diamond cubic Si, Zn_Si-C_Si pair, μ_tot(q = -1) = 1 μB, μ_tot(q = -2) = 0 μB; HISS; ΔQ (-1/-2): 1.65 amu^½ Å; largest atom displacement on changing charge state, -1/-2: 0.13 Å
monoclinic HfO2 in P21/c, Al_Hf, μ_tot(q = +1) = 2 μB, μ_tot(q = 0) = 1 μB; r2SCAN (remark: the same atoms are lower as another defect; one charge would lose its carrier to a band); ΔQ (+1/0): 2.24 amu^½ Å; largest atom displacement on changing charge state, +1/0: 0.12 Å
β-Ga2O3, N_O, O sublattice position coordinated by 3 Ga atoms, mean separation 1.87 Å, total spin magnetization 1 μB (charge state +2), 0 μB (charge state +1), metastable state of the +2 defect; HISS; ΔQ (+2/+1): 3.05 amu^½ Å; largest atom displacement on changing charge state, +2/+1: 0.22 Å
α-Al2O3, P_Al, μ_tot(q = 0) = 0 μB, μ_tot(q = -1) = 1 μB; r2SCAN; ΔQ (0/-1): 3.41 amu^½ Å; largest atom displacement on changing charge state, 0/-1: 0.34 Å
α-quartz SiO2, Va_O-As_Si pair, μ_tot(q = 0) = 1 μB, μ_tot(q = -1) = 0 μB; HISS; ΔQ (0/-1): 4.96 amu^½ Å; largest atom displacement on changing charge state, 0/-1: 0.45 Å
4H-SiC in P63mc, Cl_C, C_h site, net magnetic moment 1 μB when the charge is 0 and 0 μB when it is -1; r2SCAN; ΔQ (0/-1): 1.01 amu^½ Å; largest atom displacement on changing charge state, 0/-1: 0.13 Å
beta-Si3N4 in P63/m, Pb_Si, μ_tot(q = -1) = 1 μB, μ_tot(q = -2) = 0 μB; HSE06 (remark: one charge is never the lowest (negative U); it has rearranged away from the named sites); ΔQ (-1/-2): 26.56 amu^½ Å; largest atom displacement on changing charge state, -1/-2: 1.78 Å
InGaZnO4 in P2/m, Hg_Ga, cation-ordered structure, total magnetic moment 0 μB for q = +1 and 1 μB for q = 0; HSE06; ΔQ (+1/0): 1.66 amu^½ Å; largest atom displacement on changing charge state, +1/0: 0.14 Å
wurtzite AlN in P63mc, N on Al's site, net spin 2 μB at charge -2 and 1 μB at charge -3, in a metastable form at charge -3; HSE06; ΔQ (-2/-3): 2.60 amu^½ Å; largest atom displacement on changing charge state, -2/-3: 0.53 Å
wurtzite GaN, Os_Ga, μ_tot(q = +1) = 0 μB, μ_tot(q = 0) = 1 μB; r2SCAN (remark: one charge would lose its carrier to a band); ΔQ (+1/0): 3.03 amu^½ Å; largest atom displacement on changing charge state, +1/0: 0.20 Å
cubic BAs in F-43m, vacancy of B, net spin 3 μB at charge 0 and 2 μB at charge -1; HISS (remark: the spin is unsure); ΔQ (0/-1): 1.46 amu^½ Å; largest atom displacement on changing charge state, 0/-1: 0.10 Å
rutile TiO2, Ag_Ti, μ_tot(q = +1) = 0 μB, μ_tot(q = 0) = 1 μB; DD-r²SCAN (remark: the same atoms are lower as another defect; depends on the cell's size); ΔQ (+1/0): 1.57 amu^½ Å; largest atom displacement on changing charge state, +1/0: 0.12 Å